Within r²SCAN, CoPd2PtGe8 in C2 is found to have a mean distance from the Pt site to its 9 nearest neighbours of 2.666 Å.